Task: estimate the LDA result for SrSiF<sub>6</sub> [#225].
Answer: average volume per atom 17 Å3/atom

Q: What does PBEsol give for KMg<sub>4</sub>P<sub>3</sub> [#166]?
A: The E<sub>form</sub> is -0.6 eV atom⁻¹.